Simulation summary

Y2ScN3 (P-3m1) | r2SCAN shifted to the HSE06 gap | refractive index at 589 nm (across c) 3.26 | refractive index at 589 nm (along c) 3.23
ScFe6P4 (P-6m2) | r2SCAN | field gradient Vzz (Sc) -1.63 ×10²¹ V/m² | field gradient's asymmetry (Sc) 0.06 | quadrupole coupling size (Sc) 8.67 MHz | highest NQR line (Sc) 1.86 MHz
CaGa2Ge (Pnma) | r2SCAN | wavelength (dip in reflectance) 420 nm | reflectance (dip in reflectance) 55 %
PtSnO4 (C2/m) | r2SCAN+rVV10 | hole density of states mass 4.6 m_e | effective density of valence states at 300 K 2.5e+20 per cm³ | distance to the next valence band 0.25 eV
NiAu2Zn2 (C2/m) | r2SCAN | plasma frequency 6.86 eV | rms Fermi velocity 8.49 ×10⁵ m/s | resistivity times mean free path 9.07 ×10⁻¹⁶ Ω m² | lowest plasma frequency 6.51 eV | highest plasma frequency 7.06 eV | resistivity times mean free path along best axis 8.85 ×10⁻¹⁶ Ω m²
AgCd2CoF8 (Cmmm) | r2SCAN+U | states at the Fermi level per eV per atom of its element (Ag 4d) 0.42 | states at the Fermi level per eV per atom of its element (Cd 4d) 0.003 | states at the Fermi level per eV per atom of its element (Co 3d) 0.51 | states at the Fermi level per eV per atom of its element (F 2p) 0.035
Ag2CdBr2Cl2 (Pmn21) | r2SCAN+rVV10 | mean Bader charge (Ag) 0.52 e | mean Bader charge (Cd) 1.09 e | mean Bader charge (Br) -0.48 e | mean Bader charge (Cl) -0.58 e
Mg4Pt (Pbam) | r2SCAN | formation energy -0.40 eV/atom